With HSE06 hybrid DFT, we obtain for MgSn2O5 (magnesium tin oxide) (Cmcm) a calculated band gap of 3.60 eV.
With the RPA on the spins' coupling (on r2SCAN+U's orbitals), we obtain for thortveitite-type Mn2V2O7 (remark: too small to rank the orders) a lead of parallel spins by the RPA of -1 meV per magnetic atom.
With r2SCAN meta-GGA, we obtain for the Mn-Ni-Sn compound Mn5Ni8Sn3 (R-3m) a density of 8.55 g/cm³, an energy above competing phases of 22 meV/atom, a cohesive energy of 4.19 eV/atom and a states at Fermi level of 0.56 per eV per atom.
With r2SCAN meta-GGA, we obtain for FeSi-type RuSi (P213) (substrate: GaN(0001)) a strain at the best simple match to GaN(0001) of 4.3 %, a strain at the best match to GaN(0001) that keeps its symmetry of 4.3 %, a strain at the best simple match to GaN(0001) that keeps its symmetry of 4.3 % and a smallest cell that fits GaN(0001) within 2% of 114 Å².
Calculations on Y2PtGa3 (Cm) with r2SCAN meta-GGA yield a calculated band gap of 0.00 eV.
With r2SCAN meta-GGA, we obtain for Mg2PN3 (Cmc21) a density of 3.12 g/cm³, an energy above competing phases of -244 meV/atom and a cohesive energy of 4.65 eV/atom.
With r2SCAN+U, we obtain for GdY3V4O16 (C222) (remark: the magnetic order is undecided) a largest atomic moment of 6.88 μB, a magnetisation of 0.25 T and a lead of parallel spins over the best other order of 0.0 meV per magnetic atom.
With r2SCAN+U, we obtain for CaV2O(PO4)2 (Pnma) a calculated band gap of 0.92 eV.